1. Zr3GaN [Cmcm], point defect C_N, 1 in 6: DFT-PBEsol substitution energy E_sub 2.11 eV
2. Ti2Ge [P-62m]: r2SCAN+SOC density of states within about 0.2 eV of the Fermi energy 0.562 states/eV per atom